stishovite (SiO2) (space group No. 136), vanadium on the Si site, sublattice concentration 1/16 by r2SCAN+D3(BJ) -> net spin moment of the cell 1 μB, largest spin moment on one atom 0.863 μB
PdIn (space group C2/m), neutral In vacancy (next to 6 Pd), 30-atom cell by r2SCAN -> mean outward shift of the defect site's first shell of neighbours 0.027 Å, largest shift of a host atom 0.198 Å
Sc4HfRu intermetallic (space group No. 123), (110) facet, 9.0 Å slab by MS-B86bl (remark: doubtful: it includes the strain energy of another functional's geometry) -> surface energy 1.4 J/m2
full-Heusler TiMn2Ge (space group Fm-3m) by PBEsol -> formation energy -0.4 eV/atom
Cs2IrClBr5 (space group No. 107) by r2SCAN+D3(BJ)-ATM -> magnetic moment 0.1 μB/atom
MgCu5 (space group C2/m) by r2SCAN+rVV10 -> density of states within about 0.2 eV of the Fermi level 0.303 states/eV per atom
magnesium sulfide MgS2 (space group No. 205), (001) facet, 9.1 Å slab by HSE06 -> ionization potential 6.2 eV
lanthanum platinum germanide La3Pt4Ge2 (space group No. 12), neutral La vacancy defect (VLa) (site 1 of 2), 27-atom supercell, referenced to the pure elements by r2SCAN (remark: doubtful: it includes the strain energy of another functional's geometry) -> formation energy 4.8 eV
Sc3Zn2Ga intermetallic (space group No. 123), (110) facet, 4.7 Å slab by vdW-DF3-opt1 -> work function 3.9 eV
ZrRh3Zn2 intermetallic (space group No. 164), vanadium on the Zr site, sublattice concentration 1/6 by r2SCAN+SOC -> density of states within about 0.4 eV of the Fermi level 0.371 states/eV per atom
TaNb4W5 intermetallic (space group No. 123) by BEEF-vdW -> density of states within about 0.4 eV of the Fermi level 0.749 states/eV per atom
indium aluminum selenide InAlSe3 (space group No. 160), 2D sheet, 2-layer by LDA -> cleavage energy 0.3 J/m2